DFT results

Ti6Ge5 (Ibam) | DFT-r2SCAN | bulk modulus B_0 139 GPa
BaMoTeO5F2 (P21/c) | AMSET (on r²SCAN's bands) | photodiode electron mobility μ_n 1.1 cm² V⁻¹ s⁻¹ | hole mobility in the photodiode 3.2 cm² V⁻¹ s⁻¹
InCa2PN4(120) surface (Pmn21) | DFT-r2SCAN (remark: perhaps lowered by a distortion) | specific surface energy 0.99 J/m^2
VO2(M) | Boltzmann equation in r²SCAN+U | wave-like tunneling fraction of the lattice thermal conductivity at 300 K from the Boltzmann transport equation with r2SCAN+U 19.00 % | mean relative phonon linewidth at 300 K (BTE, r2SCAN+U) 4.30 %
CdCN2 (R-3m) | r²SCANh | formation energy per atom -0.02 eV per atom
chalcopyrite SnBeP2, temperature: 300, bands: hse06, carriers: holes, doping: 19 | r²SCAN's bands fitted to HSE06's (with spin-orbit coupling) | band-gap energy of the bands employed, from HSE06 with spin-orbit coupling (SOC) 1.60 eV
BeZn3S4 (R3m) | BSE on r²SCAN | linear dichroism at the S 1s absorption edge 0.09 Mb | Bethe-Salpeter exciton binding energy E_b of the first S 1s absorption peak -0.6 eV
Ag2BaO2 (I41/amd) | DFT-HSE06 | calculated bandgap 3.09 eV
full-Heusler AlVFe2 | DFT-r2SCAN | lattice thermal conductivity along the most conductive direction at 300 K (BTE, r2SCAN) 89.94 W/(m·K)
VWNi6 (Pmm2), (001) surface | DFT-r2SCAN | specific surface energy 2.52 J/m^2
Rh4CsSb12(110) surface (Im-3) | DFT-r2SCAN | specific surface energy 0.76 J/m^2
Cr2Ba3Se6 (R-3c) | DFT-HSE06 | calculated bandgap 1.66 eV
TiGaAl2 (I4/mmm) | r²SCAN, from the Fermi surface | average plasma frequency ω_p 4.62 eV
AlMg2AgS4(230) surface (Pmn21) | r²SCAN+rVV10 | specific surface energy 0.66 J/m^2
NbCu2LaBa2O8 (Ima2) | r²SCAN+U | maximum local magnetic moment 0.59 μ_B | volume magnetization μ_0M 0.00 T | ferromagnetic stabilization energy relative to the lowest competing magnetic order -162 meV per magnetic atom
Zr3SbN (Cmcm) | DFT-r2SCAN | magnetic moment 0.00 μB/atom
LaAsO4 (I41/amd) | DFT-r2SCAN | mean atomic volume 15.0 Å^3/atom
Ta3Ti5Ba3LiO21 (Cmc21) | DFT (LDA) | calculated bandgap 2.37 eV
AgInSe2O8 (C2/m) | DFT-r2SCAN (remark: without LO-TO splitting) | ω_max(Γ) 952 1/cm
wurtzite GaP | perturbation theory (r²SCAN) | electronic relative permittivity ε_el provided to AMSET 9.2
Sc6Zr2O (P-3m1), (10-11) surface | DFT-r2SCAN | specific surface energy 1.46 J/m^2
Co6H (P-31m) | r²SCAN+DMFT at 600 K with a fixed double counting, paramagnetic, from the conductivity under 0.5 eV | ħω_p (DMFT, σ(ω) integrated from 0 to 0.5 eV) 6.01 eV
MoZrSi (Pnma) | DFT-r2SCAN | width of the photon-energy range with indefinite permittivity 0.00 eV | C* value in CIELAB colour space 3 | lightness in CIE L*a*b* colour space 78 | CIE a* 0.00 | CIE b* 3 | lowest plasma energy ħω_p over all polarisations 2.66 eV
In3S (R-3m) | r²SCAN+rVV10 | mean atomic volume 24.6 Å^3/atom